Calculated properties

Ir2Zn5Ga (space group Immm); r2SCAN; field gradient Vzz (Ga) 20.2 ×10²¹ V/m²; field gradient's asymmetry (Ga) 0.57; quadrupole coupling size (Ga) 83.5 MHz; highest NQR line (Ga) 44.0 MHz
Ag3FeO4 (space group I-42m); r2SCAN; Curie temperature 599 K; mean field temperature 731 K; Curie Weiss temperature 731 K; magnon bandwidth 161 meV
Cu3Pt3S8 (space group R-3m); r2SCAN; volume 18.1 Å³/atom
Sc3Al2 (space group P4_2/mnm); r2SCAN; shear modulus 53.9 GPa; Young's modulus 131 GPa; Poisson ratio 0.22; density 2.96 g/cm³; hydrostatic bulk modulus 76.7 GPa; universal anisotropy index 0.21
MgPd2Al (space group P4/mmm); r2SCAN; electrons per atom (filled shells, Pd 4d) 9.5; band centre from the Fermi level (filled shells, Pd 4d) -3.70 eV; electrons per atom (filled shells, Al 3p) 2.3; band centre from the Fermi level (filled shells, Al 3p) -3.95 eV
Co2HfNb4Se12 (space group C2/m); r2SCAN+rVV10; volume 21.9 Å³/atom
Rb2TcBr4F2 (space group C2/m); r2SCAN+rVV10 shifted to the HSE06 gap; refractive index at 589 nm (nearly perpendicular to the bc plane) 1.72; refractive index at 589 nm (at 9° from c) 2.04; refractive index at 589 nm (nearly perpendicular to the ac plane) 2.05
Pt2FeAl (space group P4/mmm); r2SCAN; largest spin moment within a sphere 3.31 μB
FeNb3(PO4)6 (space group R3); r2SCAN+U; formation energy -2.63 eV/atom
kesterite Ag2ZnGeSe4; r2SCAN; electrons per atom (filled shells, Ag 4d) 9.9; band centre from the valence band top (filled shells, Ag 4d) -3.26 eV; electrons per atom (filled shells, Zn 3d) 10; band centre from the valence band top (filled shells, Zn 3d) -6.86 eV; electrons per atom (filled shells, Ge 4s) 1.3; band centre from the valence band top (filled shells, Ge 4s) -9.93 eV
YScNi2Al (space group Imm2); r2SCAN; electrons per atom (filled shells, Y 4d) 2.3; band centre from the Fermi level (filled shells, Y 4d) -2.36 eV; electrons per atom (filled shells, Sc 3d) 1.7; band centre from the Fermi level (filled shells, Sc 3d) -1.87 eV; electrons per atom (filled shells, Ni 3d) 8.9; band centre from the Fermi level (filled shells, Ni 3d) -2.10 eV
PuVO5 (space group C2/c); r2SCAN; hole mass (at 3° from c) 1.8 m_e; hole mass (at 3° from the normal to the bc plane) 7.0 m_e; hole mass (along b) 7.6 m_e
Y4AuBiSe2 (space group P2/m); r2SCAN+rVV10; mean Bader basin volume (Y) 16.4 Å³; mean Bader basin volume (Au) 36.9 Å³; mean Bader basin volume (Bi) 41.1 Å³; mean Bader basin volume (Se) 32.7 Å³
PbSnBr4 (space group C2/m); HSE06; computed least direct gap 2.87 eV; computed band gap with spin-orbit coupling 2.41 eV; computed least direct gap with spin-orbit coupling 2.57 eV
Sr2PbZrO6 (space group P2_1/c); HSE06; computed least direct gap 4.07 eV; computed band gap with spin-orbit coupling 3.78 eV; computed least direct gap with spin-orbit coupling 4.09 eV
PdHBr4 (space group C2/c); r2SCAN+rVV10; field gradient Vzz (H) 0.49 ×10²¹ V/m²; field gradient's asymmetry (H) 0.08; quadrupole coupling size (H) 0.034 MHz; highest NQR line (H) 0.026 MHz